Task: estimate the rev-vdW-DF2//r2SCAN+rVV10 result for the reaction La* + 3 Cl* + Hdmae(g) → La vacancy + LaCl2(dmae)(g) + HCl(g) (dmae = 2-dimethylaminoethoxide) at a top La atom (originally bonded to 8 Cl) on (101̄0)-oriented LaCl₃ surface (1.96 nm² supercell) (remark: r2SCAN+rVV10 missed its lab check on which materials etch).
Answer: overall reaction energy per atom removed 4.12 eV

Task: estimate the ωB97M-V//r2SCAN+rVV10 result for the etch reaction ZnF2(s) + DME(g) → ZnF2(DME)(g) (DME = 1,2-dimethoxyethane) of ZnF₂ bulk phase (space group P42/mnm) (remark: only r2SCAN+rVV10 has a lab check's verdict).
Answer: overall reaction energy per atom removed 1.57 eV

Q: What does r2SCAN+rVV10 give for the reaction Sc* + 3 F* + 2 HCOOH(g) → Sc vacancy + ScF(HCOO)2(g) + 2 HF(g) at a top Sc atom (originally bonded to 6 F) on ScF₃(100) surface at a six-coordinate site (1.62 nm² supercell) (remark: this method missed its lab check on which materials etch; includes a rearrangement of the surface; the vacancy's form may be peculiar to r2SCAN+rVV10)?
A: The overall reaction energy per atom removed is 4.10 eV.

Task: estimate the HSE06-D3(BJ)//r2SCAN+rVV10 result for the reaction Hf* + 4 F* + 3 H2(g) → Hf vacancy + HfH3F(g) + 3 HF(g) at a top Hf atom (originally bonded to 6 F) on amorphous HfOF₂ model (1.39 nm² supercell) (remark: r2SCAN+rVV10 missed its lab check on which materials etch; one site of one small amorphous model).
Answer: overall reaction energy per atom removed 8.94 eV

Q: What does rev-vdW-DF2//r2SCAN+rVV10 give for the reaction Sn* + 4 F* + 4 SiH4(g) → Sn vacancy + SnH4(g) + 4 SiH3F(g) at a top Sn atom (originally bonded to 6 F) on SnF4(001) (1.65 nm² cell) (remark: r2SCAN+rVV10 missed its lab check on which materials etch)?
A: The overall reaction energy per atom removed is 0.27 eV.

Task: estimate the r2SCAN+rVV10 result for the reaction Ga* + 3 F* + HNMe2(g) → GaF2(NMe2)(g) + HF(g) at the added Ga atom (originally bonded to 6 F) on GaF₃(011̄2) carrying one additional GaF₃ formula unit (2.01 nm² supercell) (remark: this method missed its lab check on which materials etch).
Answer: overall reaction energy per atom removed 3.23 eV

Q: What does RPBE//r2SCAN+rVV10 give for the reaction Zr* + 4 F* + 4 iPrOH(g) → Zr vacancy + Zr(OiPr)4(g) + 4 HF(g) at a top Zr atom (originally bonded to 6 F; already out on the surface, 6.4 Å from its lattice site) on fluorinated m-ZrO₂(1̄11) with 18.0 F/nm² (surface: rebuilt, cell area: 1.33 nm²) (remark: r2SCAN+rVV10 missed its lab check on which materials etch; the surface has many rebuilt forms, and lower ones may exist; the surface is metastable, as it has a lower form)?
A: The overall reaction energy per atom removed is 3.12 eV.

Task: estimate the r2SCAN+rVV10 result for the etch reaction PdCl2(s) + 2 HNMe2(g) → Pd(NMe2)2(g) + 2 HCl(g) of bulk PdCl2 (space group Pnnm).
Answer: overall reaction energy per atom removed 3.67 eV

Q: What does ωB97M-V//r2SCAN+rVV10 give for the reaction Hf* + 4 F* + 3 Hhfac(g) → Hf vacancy + HfF(hfac)3(g) + 3 HF(g) at a top Hf atom (originally bonded to 6 F) on HfF4(-111) (1.78 nm² cell) (remark: r2SCAN+rVV10 missed its lab check on which materials etch)?
A: The overall reaction energy per atom removed is 2.19 eV.

Task: estimate the ωB97M-V//r2SCAN+rVV10 result for the reaction Y* + 3 F* + 2 SiBr4(g) → Y vacancy + YFBr2(g) + 2 SiFBr3(g) at a top Y atom (originally bonded to 8 F) on (010)-oriented YF₃ surface (1.66 nm² supercell) (remark: r2SCAN+rVV10 missed its lab check on which materials etch).
Answer: overall reaction energy per atom removed 5.52 eV

Q: What does ωB97M-V//r2SCAN+rVV10 give for the reaction Sn* + 4 F* + 2 HBr(g) → Sn vacancy + SnF2Br2(g) + 2 HF(g) at a top Sn atom (originally bonded to 5 O and 1 F) on fluorinated rutile SnO2(110), with 9.3 F per nm² (1.29 nm² cell) (remark: r2SCAN+rVV10 missed its lab check on which materials etch; sensitive to the slab's thickness)?
A: The overall reaction energy per atom removed is 4.78 eV.

Q: What does rev-vdW-DF2//r2SCAN+rVV10 give for the etch reaction InF3(s) + en(g) → InF3(en)(g) (en = ethylenediamine) of bulk InF3 (space group R-3c) (remark: only r2SCAN+rVV10 has a lab check's verdict)?
A: The overall reaction energy per atom removed is 0.91 eV.

Task: estimate the rev-vdW-DF2//r2SCAN+rVV10 result for the reaction Ca* + 2 F* + 2 HI(g) → Ca vacancy + CaI2(g) + 2 HF(g) at a top Ca atom (originally bonded to 7 F) on (111)-oriented CaF₂ surface (1.52 nm² supercell) (remark: r2SCAN+rVV10 missed its lab check on which materials etch).
Answer: overall reaction energy per atom removed 5.61 eV

Task: estimate the HSE06-D3(BJ)//r2SCAN+rVV10 result for the etch reaction MgF2(s) + PEt3(g) → MgF2(PEt3)(g) of bulk MgF2 (space group P42/mnm) (remark: only r2SCAN+rVV10 has a lab check's verdict).
Answer: overall reaction energy per atom removed 2.97 eV

Task: estimate the RPBE//r2SCAN+rVV10 result for the reaction Al* + 3 F* + NH3(g) → Al vacancy + AlF3(NH3)(g) at a top Al atom (originally bonded to 5 F) on amorphous AlF₃ model (1.39 nm² supercell) (remark: not checked against measurements; one site of one small amorphous model).
Answer: overall reaction energy per atom removed 0.94 eV

Task: estimate the r2SCAN+rVV10 result for the reaction Ba* + 2 F* + TMEDA(g) → Ba vacancy + BaF2(TMEDA)(g) (TMEDA = tetramethylethylenediamine) at a top Ba atom (originally bonded to 7 F) on (111)-oriented BaF₂ surface (1.48 nm² supercell) (remark: not checked against measurements).
Answer: overall reaction energy per atom removed 4.73 eV

Task: estimate the HSE06-D3(BJ)//r2SCAN+rVV10 result for the reaction Ni* + 2 Cl* + C2H6(g) → NiCl(C2H5)(g) + HCl(g) at the added Ni atom (originally bonded to 4 Cl) on NiCl2(10-14) with one added NiCl2 unit (1.44 nm² cell) (remark: r2SCAN+rVV10 missed its lab check on which materials etch; another spin state is close in energy).
Answer: overall reaction energy per atom removed 3.37 eV

Task: estimate the r2SCAN+rVV10 result for the reaction Zr* + 4 F* + 4 C2H6(g) → Zr vacancy + Zr(C2H5)4(g) + 4 HF(g) at a top Zr atom (originally bonded to 6 F) on amorphous ZrF4 (1.39 nm² cell) (remark: this method missed its lab check on which materials etch; one site of one small amorphous model).
Answer: overall reaction energy per atom removed 13.27 eV

Task: estimate the RPBE//r2SCAN+rVV10 result for the etch reaction MnCl2(s) + CH3OH(g) → MnCl(OCH3)(g) + HCl(g) of MnCl₂ bulk phase (space group R-3m) (remark: only r2SCAN+rVV10 has a lab check's verdict).
Answer: overall reaction energy per atom removed 1.65 eV

Task: estimate the HSE06-D3(BJ)//r2SCAN+rVV10 result for the reaction Co* + 2 Cl* + NMe3(g) → CoCl2(NMe3)(g) at the added Co atom (originally bonded to 4 Cl) on CoCl₂(101̄4) carrying one additional CoCl₂ formula unit (1.49 nm² supercell) (remark: not checked against measurements).
Answer: overall reaction energy per atom removed 0.09 eV

Task: estimate the ωB97M-V//r2SCAN+rVV10 result for the reaction Cd* + 2 F* + Ga(NMe2)3(g) → Cd vacancy + CdF(NMe2)(g) + GaF(NMe2)2(g) at a top Cd atom (originally bonded to 7 F) on (111)-oriented CdF₂ surface (1.50 nm² supercell) (remark: r2SCAN+rVV10 missed its lab check on which materials etch).
Answer: overall reaction energy per atom removed 4.65 eV

Task: estimate the ωB97M-V//r2SCAN+rVV10 result for the reaction In* + 3 F* + 3 Htfac(g) → In vacancy + In(tfac)3(g) + 3 HF(g) (tfac = trifluoroacetylacetonate) at a top In atom (originally bonded to 3 O and 3 F) on fluorine-terminated bixbyite-type In₂O₃(111) with a F surface density of 3.4 nm⁻² (1.78 nm² supercell) (remark: r2SCAN+rVV10 missed its lab check on which materials etch).
Answer: overall reaction energy per atom removed 4.72 eV

Q: What does HSE06-D3(BJ)//r2SCAN+rVV10 give for the reaction Fe* + 3 F* + HBr(g) → Fe vacancy + FeF2Br(g) + HF(g) at a top Fe atom (originally bonded to 5 F) on FeF3(01-12) at its fivefold site (1.33 nm² cell) (remark: r2SCAN+rVV10 missed its lab check on which materials etch)?
A: The overall reaction energy per atom removed is 3.93 eV.

Task: estimate the ωB97M-V//r2SCAN+rVV10 result for the reaction La* + 3 HCl(g) + 2 CO(g) → La vacancy holding 3 H + LaCl3(CO)2(g) at a top La atom (originally bonded to 6 O) on clean hexagonal La₂O₃(0001) surface (1.20 nm² supercell) (remark: not checked against measurements; the last uptake includes an O atom's return to its site).
Answer: overall reaction energy per atom removed -1.79 eV